| Crystal | Space group | Case | Theory | Calculated bandgap [eV] |
|---|---|---|---|---|
| Hf4ZrSe8Te2 | P3m1 | at 2 GPa | r2SCAN+rVV10 | 0.0 |
| Bi3 Li4 Sb1 Sr4 | I4mm | ε_[100] = +1.5%, uniaxial | HSE06 | 1.2 |